crystal & system & theory & remark & result \\
\hline
clean (2×2)-reconstructed GaAs(111)A surface & reaction CCl4(g) → CCl3* + Cl* (dissociative adsorption; CCl3 goes to the As atom and Cl to the Ga atom) at two bonded surface atoms (bare Ga and bare As), surface supercell of 1.66 nm² & rev-vdW-DF2//r2SCAN+rVV10 & r2SCAN+rVV10 missed its lab check on barriers & Ea from the adsorbed state 0.34 eV; apparent activation energy (TS relative to the separated reactants) -0.01 eV; reverse activation energy 0.64 eV; effective energy barrier (largest climb from any state to any later state on the path) 0.34 eV \\
C(100)-(2×1):H diamond with one H per dimer C & etch step (*C)2(*CH)CH + HF(g) → (*C)2CHF + *CH2 (HF breaking the C-C dimer bond), in-plane cell area of 1.01 nm² & HSE06-D3(BJ)//r2SCAN+rVV10 with a ωB97M-V cluster correction & r2SCAN+rVV10 missed its lab check on barriers & Ea (from the adsorbed state) 3.08 eV; E(TS) − E(separated reactants) 2.95 eV; reverse activation energy 1.45 eV \\
hydroxylated β-Ga2O3 substrate, (010) face, OH site density 5.8 nm^-2 (terminal) and 5.8 nm^-2 (bridging) & reaction OH* + AcOH → OAc* + H2O (surface group's replacement), surface supercell of 1.37 nm² & RPBE//r2SCAN+rVV10 & not checked against measurements & Ea from the adsorbed state 0.02 eV; apparent activation energy (TS relative to the separated reactants) -0.24 eV; Ea,rev (from adsorbed products) -0.01 eV; energetic span δE, max(Ej − Ei) with state j after state i, desorption included 0.03 eV \\
amorphous GaF3 & ligand transfer F* + SiHCl(CH3)2 → Cl* + SiHF(CH3)2, which hands Cl to a top Ga atom (originally bonded to 5 F), cell area 1.39 nm² & rev-vdW-DF2//r2SCAN+rVV10 & r2SCAN+rVV10 missed its lab check on barriers; one site of one small amorphous model & Ea from the adsorbed state 0.25 eV; energy of the transition state relative to the isolated reactants -0.28 eV; reverse activation barrier relative to the adsorbed products 0.89 eV \\
Ge(111):F (1 F per top Ge) & etch step (*Ge)2GeF2 + H2O(g) → (*Ge)GeF2(OH) + *GeH (H2O breaking the Ge-Ge back bond; once the site has reacted with 1 F2), in-plane cell area of 1.25 nm² & rev-vdW-DF2//r2SCAN+rVV10 & r2SCAN+rVV10 missed its lab check on barriers; an adsorbed atom starts beneath the surface & Ea (from the adsorbed state) 1.21 eV; E(TS) − E(separated reactants) 0.63 eV; reverse activation energy 0.37 eV \\
otherwise H-saturated Ge(001)(2×1) & reaction GeCl4(g) → GeCl3* + Cl* (dissociative adsorption; GeCl3 goes to the Ge atom and Cl to the Sn atom) at the two atoms of one dimer (bare Ge and bare Sn), surface supercell of 2.56 nm² & RPBE//r2SCAN+rVV10 & r2SCAN+rVV10 missed its lab check on barriers; the saddle covers only part of the step & Ea from the adsorbed state 0.11 eV; apparent activation energy (TS relative to the separated reactants) 0.42 eV \\
(0001)-oriented β-Si3N4 covered by NH2 and NH species at respective areal densities of 6.0 and 6.0 per nm² & etch step (*N)2(*NH)SiF + HF(g) + MeOH(g) → (*N)2SiF2···*NH2 + CH3OH(g) (HF adding across the Si-N back bond (to *NH), with MeOH as the proton's relay), in-plane cell area of 1.50 nm² & RPBE//r2SCAN+rVV10 & r2SCAN+rVV10 missed its lab check on barriers; a higher saddle may lie on the way & Ea (from the adsorbed state) 1.46 eV; E(TS) − E(separated reactants) 0.88 eV; Ea,rev (from adsorbed products) 0.39 eV; maximum energy increase from any state to any later state along the reaction path, counting desorption 1.46 eV \\
clean AlN(10-10) & reaction Mg(C5H5)2(g) → MgC5H5* + C5H5* (dissociative adsorption; MgC5H5 goes to the Al atom and C5H5 to the N atom) at two top atoms that face each other across a trough (bare Al and bare N), 1.23 nm² cell & HSE06-D3(BJ)//r2SCAN+rVV10 & r2SCAN+rVV10 missed its lab check on barriers; a higher saddle may lie on the way; a lower path may exist; crowded by its periodic images; the saddle covers only part of the step & Ea from the adsorbed state 3.88 eV; apparent activation energy (TS relative to the separated reactants) -0.07 eV \\
Si0.5Ge0.5(100)-(2×1), with one F on each dimer atom & etch step (*Ge)(*Si)GeF2 + HF(g) → (*Ge)GeF3 + *SiH (HF breaking the Ge-Si back bond; once the site has reacted with 1 F2), at the Ge that starts bonded to F at 1.72, F at 1.78, Si at 2.40 and Ge at 2.43 Å, whose 2.40 Å bond breaks, 1.22 nm² cell & HSE06-D3(BJ)//r2SCAN+rVV10 with a ωB97M-V cluster correction & r2SCAN+rVV10 missed its lab check on barriers; one random arrangement of the alloy & Ea (from the adsorbed state) 2.24 eV; E(TS) − E(separated reactants) 1.77 eV; reverse activation energy 1.98 eV \\
α-cristobalite SiO2(101) with 4.9 single silanols per nm² & reaction Zr-O-H* + Ti(OMe)4 → Zr-O-Ti(OMe)3* + MeOH (next cycle's ligand exchange; following O-H* + ZrCl4 → O-ZrCl3* + HCl and then O-ZrCl3* + H2O → O-ZrCl2(OH)* + HCl and then O-ZrCl2(OH)* + H2O → O-ZrCl(OH)2* + HCl and then O-ZrCl(OH)2* + H2O → O-Zr(OH)3* + HCl; the grafted Zr is bonded to one O and one OH of the surface), 1.63 nm² cell & r2SCAN+rVV10 & this method missed its lab check on barriers & activation energy Ea measured from the adsorbed state 0.86 eV; ΔE‡ relative to separated reactants -1.31 eV; activation barrier for the reverse reaction, starting from the adsorbed products 0.80 eV; overall barrier height including desorption, max(Ej − Ei) over all states i and later states j 1.33 eV \\
otherwise H-covered Ge(001)-2×1 & reaction SiHCl3(g) → SiHCl2* + Cl* (dissociative adsorption; SiHCl2 goes to the Ge atom and Cl to the Ga atom) at the two atoms of one dimer (bare Ge and bare Ga), 2.56 nm² cell & RPBE//r2SCAN+rVV10 & r2SCAN+rVV10 missed its lab check on barriers & Ea from the adsorbed state 0.44 eV; apparent activation energy (TS relative to the separated reactants) 0.81 eV; reverse activation energy 1.34 eV; effective energy barrier (largest climb from any state to any later state on the path) 0.81 eV \\
hydroxylated rutile SnO2(110), with 4.7 terminal OH and 4.7 bridging OH per nm² & reaction O-H* + TiCl4 → O-TiCl3* + HCl (first ligand exchange), 1.29 nm² cell & HSE06-D3(BJ)//r2SCAN+rVV10 & r2SCAN+rVV10 missed its lab check on barriers; sensitive to the slab's thickness; the saddle may be that of another motion & activation energy from an intermediate 1.01 eV; apparent activation energy (TS relative to the separated reactants) -0.59 eV; reverse barrier height with respect to an intermediate 0.66 eV \\
fluorine-passivated α-Al2O3(0001) with 10.2 fluorine atoms per nm² & ligand transfer F* + Al(C2H5)3 → C2H5* + AlF(C2H5)2, which hands C2H5 to a top Al atom (originally bonded to 2 O and 2 F), cell area 1.37 nm² & rev-vdW-DF2//r2SCAN+rVV10 & r2SCAN+rVV10 missed its lab check on barriers; a higher saddle may lie on the way; the starting site has a lower form & Ea from the adsorbed state 0.04 eV; energy of the transition state relative to the isolated reactants -1.13 eV; reverse activation barrier relative to the adsorbed products 0.33 eV \\
amorphous Si2N2O surface with 1.7 NH2/nm², 3.4 OH/nm² and 3.4 NH/nm² & etch step (*NH)(*O)SiF2 + HF(g) + H2O(g) → (*NH)SiF3 + *OH + H2O(g) (HF breaking the Si-O back bond, with H2O as the proton's relay; once the site has reacted with 1 HF), Si site (starting bonds F 1.58, F 1.60, O 1.62, N 1.68 Å) whose 1.62 Å bond is broken, cell area 1.18 nm² & HSE06-D3(BJ)//r2SCAN+rVV10 & r2SCAN+rVV10 missed its lab check on barriers; a higher saddle may lie on the way; a lower path may exist; its edge-sharing tetrahedra may be unusually reactive; one patch of a glass that a learned potential made; one site of one small amorphous model; the saddle covers only a later part of the step; the surface is metastable, as it has a lower form & Ea (from the adsorbed state) 3.11 eV; E(TS) − E(separated reactants) 1.54 eV \\
H-Si(100) surface (2×1, 1 H on each dimer atom) & etch step (*Si)2(*SiH)Si• + CHF3(g) → (*Si)2(*SiH)SiF + CHF2(g) (the dangling bond taking F from CHF3), in-plane cell area of 1.18 nm² & HSE06-D3(BJ)//r2SCAN+rVV10 with a CCSD(T) cluster correction & this method missed its lab check on barriers; semilocal DFT tends to lower or remove radicals' barriers & Ea (from the adsorbed state) 1.68 eV; E(TS) − E(separated reactants) 1.53 eV; Ea,rev (from adsorbed products) 2.00 eV; maximum energy increase from any state to any later state along the reaction path, counting desorption 1.68 eV \\
bare RuO2(110) & reaction H2O → OH* + H* (dissociative adsorption), 1.18 nm² cell & r2SCAN+rVV10 & this method missed its lab check on barriers; r2SCAN+rVV10's magnetism here may be an artefact & Ea from the adsorbed state 0.12 eV; apparent activation energy (TS relative to the separated reactants) -1.30 eV; reverse activation energy 0.25 eV \\
amorphous ZrO2 & reaction Zr-O + H2S → Zr-SH + H-O of one molecule with one Zr-O bond, at one 2.23 Å bond picked for a low transition state, with the attacked Zr bonded to 6 O, and the leaving O to 4 Zr at angles of 96°, 100° and 121° to the bond & PBE0-D3(BJ) on r2SCAN+rVV10 geometries & barely checked against measurements; a learned potential made the glass; other bonds change too; probably about 0.2 eV too low, to judge by coupled cluster on molecules; the search is unsure in glasses with a metal; includes the molecule's move from another atom, where it may react more easily; the attacked bond doesn't fully break & activation energy relative to the molecule's lowest-energy state next to the bond 0.24 eV \\
uncovered Ta(110) surface & reaction SiHMe3 → SiMe3* + H* (dissociative adsorption), surface supercell of 1.23 nm² & r2SCAN+rVV10 & this method missed its lab check on barriers; no saddle was found & reaction barrier referenced to the starting point of the path 0.00 eV \\
4H-SiC(000-1), with one F on each top C atom & etch step (*Si)3CF + HF(g) → (*Si)2CHF + *SiF (HF breaking the C-Si back bond), 0.98 nm² cell & rev-vdW-DF2//r2SCAN+rVV10 & r2SCAN+rVV10 missed its lab check on barriers; on the hexagonally stacked one of this polytype's two terraces; other bonds change too & Ea (from the adsorbed state) 2.93 eV; E(TS) − E(separated reactants) 2.85 eV; reverse activation energy 0.57 eV; overall reaction barrier, taken as the greatest climb from any state to one after it 2.93 eV \\
hydroxylated wz-ZnO(0001) with 5.6 bridging OH per nm² & reaction O-Sn(iPr)(NMe2)2* + H2O → O-Sn(iPr)(NMe2)(OH)* + HNMe2 (co-reactant's ligand exchange; following O-H* + Sn(iPr)(NMe2)3 → O-Sn(iPr)(NMe2)2* + HNMe2; the grafted Sn is bonded to one O and one OH of the surface), surface supercell of 1.08 nm² & RPBE//r2SCAN+rVV10 & r2SCAN+rVV10 missed its lab check on barriers; a higher saddle may lie on the way; a lower path may exist; the barrier may be largely the molecule's release from another site; the polar slab has an unscreened field & Ea from the adsorbed state 0.66 eV; apparent activation energy (TS relative to the separated reactants) 0.12 eV; Ea,rev (from adsorbed products) 0.93 eV \\
clean InN(000-1)-2×2 with In adatoms & reaction NH3(g) → NH2* + H* (dissociative adsorption; NH2 goes to the In adatom and H to the N rest atom) at an adatom and the nearest rest atom (bare In and bare N), 1.30 nm² cell & RPBE//r2SCAN+rVV10 & r2SCAN+rVV10 missed its lab check on barriers & Ea from the adsorbed state 0.17 eV; apparent activation energy (TS relative to the separated reactants) -0.44 eV; reverse activation energy 1.56 eV \\
otherwise bare InP(110) & reaction AsHC(CH3)3* → AsH* + H* + CH2C(CH3)2(g) (β-hydride elimination; the group's β H atom goes to a surface P atom that is bonded to its site) at two bonded surface atoms (In-AsHC(CH3)3 and P-H), surface supercell of 1.47 nm² & HSE06-D3(BJ)//r2SCAN+rVV10 & not checked against measurements; a lower path may exist & forward reaction barrier, Ea,fwd 2.86 eV; Ea,rev (from adsorbed products) 1.20 eV \\
OH-terminated a-Ta2O5, 4.7 OH/nm² & etch step *Ta + *OH + HCl(g) → *Ta-Cl + H2O(g) (HCl turning OH into H2O), cell area 1.27 nm² & rev-vdW-DF2//r2SCAN+rVV10 & not checked against measurements; a barrierless path may exist; a higher saddle may lie on the way; one patch of a glass that a learned potential made; the saddle covers only a later part of the step; the surface is metastable, as it has a lower form & activation energy referenced to the starting configuration of the path 0.37 eV; energy of the transition state relative to the isolated reactants -0.43 eV \\
GaN(10-10) clean surface & reaction Al(CH3)3(g) → Al(CH3)2* + CH3* (dissociative adsorption; Al(CH3)2 goes to the N atom and CH3 to the Ga atom) at two top atoms that face each other across a trough (bare Ga and bare N), surface supercell of 1.32 nm² & HSE06-D3(BJ)//r2SCAN+rVV10 & r2SCAN+rVV10 missed its lab check on barriers & Ea from the adsorbed state 0.08 eV; apparent activation energy (TS relative to the separated reactants) -2.20 eV; reverse activation energy 0.40 eV \\